Compound & Symmetry & System & Theory & Remark & Result & experimental value \\
\hline
Ca$_4$Au$_2$Se$_3$ & No. 164 & - & DD-r2SCANH with spin-orbit coupling & - & calculated band gap 1.4 eV & - \\
CeRh$_2$As & No. 62 & - & r2SCAN meta-GGA & the magnetic order is undecided & largest atomic moment 0.54 μB; magnetisation 0.09 T; size of the spin polarisation at Fermi level 62 %; lead of parallel spins over the best other order 1 meV per magnetic atom & - \\
NaZr$_7$Al$_6$C$_{10}$Bi$_2$ & No. 164 & - & r2SCAN meta-GGA & - & density 6.12 g/cm³; energy above competing phases 32 meV/atom; cohesive energy 6.15 eV/atom; states at Fermi level 0.21 per eV per atom & - \\
SrLa$_2$Al$_2$TiO$_9$ & No. 158 & point defect Ag$_{\mathrm{i}}$ & the study of a defect (r2SCAN, against HSE06's band edges) & - & defect's formation energy in mid-gap, under the growth that favours it 6.81 eV; mid-gap cost of interstitial Ag from its element 6.81 eV & - \\
CuZr$_2$N$_2$S$_2$ & No. 10 & (001) surface & DFT (PBEsol) & - & surface energy 0.3 J/m² & - \\
TlTa2S4 & Pmc21 & - & r2SCAN meta-GGA & - & shear modulus 30 GPa; Young's modulus 76 GPa & - \\
LaAcO$_2$Te & No. 63 & - & HSE06 hybrid DFT & - & volume 23 Å³ per atom & - \\
Sr$_3$VO$_5$ & No. 90 & - & r2SCAN meta-GGA & - & shear modulus 42 GPa; Young's modulus 101 GPa & - \\
antifluorite beryllium carbide & - & - & r2SCAN+rVV10 & - & energy of formation -0.3 eV per atom & formation enthalpy = -117.2 kJ/mol (298 K) \\
Sr$_2$MnTiO$_6$ & No. 123 & - & r2SCAN meta-GGA & - & volume 11 Å³ per atom & - \\
Zn4Sb2O9 & P-3c1 & - & the study of doping limits (r2SCAN, against HSE06's band edges) & - & p-type doping limit above the valence-band top 1.72 eV; n-type doping limit below the conduction-band bottom -0.50 eV & - \\
alpha-calcium hydride & - & - & r2SCAN meta-GGA & - & energy of formation -0.7 eV per atom & formation enthalpy = -186.2 kJ/mol, or -0.6433 eV/atom (298 K) \\
alpha-beryllium chloride & - & point defect Li$_{\mathrm{Be}}$ & the study of a defect (r2SCAN+rVV10, against HSE06's band edges, with one trapped carrier's self-interaction removed) & - & defect's formation energy in mid-gap, under the growth that favours it 0.18 eV & - \\
Sc$_5$Hg$_4$B$_8$ & No. 164 & (0001) surface & r2SCAN meta-GGA & - & work function 4.4 eV & - \\
Pd4Pt5Bi & I4/mmm & - & r2SCAN+rVV10 & - & shear modulus 52 GPa; Young's modulus 144 GPa & - \\
Zn$_2$Al$_2$Se$_5$ & No. 9 & point defect As$_{\mathrm{Se}}$ & r2SCAN, against HSE06's band edges & - & defect's donor level, below the conduction-band bottom 2.11 eV; defect's acceptor level, above the valence-band top 1.35 eV; defect's deepest level, from the nearer band edge 1.35 eV; peak of the defect's emission 1.03 eV; defect's classical barrier to capture 0.45 eV & - \\
Mo$_2$OsB$_2$ & No. 127 & - & r2SCAN meta-GGA & - & shear modulus 141 GPa; Young's modulus 372 GPa & - \\
KLaNb$_4$O$_{12}$ & No. 26 & - & HSE06 hybrid DFT & - & calculated least direct gap 4.26 eV & - \\
SrHfTeO$_6$ & No. 149 & (0001) surface & r2SCAN meta-GGA & - & surface energy 0.8 J/m² & - \\
CsTi3Pb2Bi3 & P-3m1 & - & r2SCAN+rVV10 & - & shear modulus 17 GPa; Young's modulus 42 GPa & - \\
MnGa$_3$Nb$_{11}$WO$_{36}$ & No. 1 & (001) surface & r2SCAN meta-GGA & - & surface energy 0.6 J/m² & - \\
Lu$_6$Y$_4$Te$_{15}$ & No. 12 & - & DD-r2SCANH with spin-orbit coupling & - & calculated band gap 1.1 eV & - \\
TaW3 & Cmcm & - & r2SCAN meta-GGA & - & volume 16 Å³ per atom & - \\
Bi2MnO4 & P42/mbc & - & r2SCANh & - & calculated band gap 1.9 eV & - \\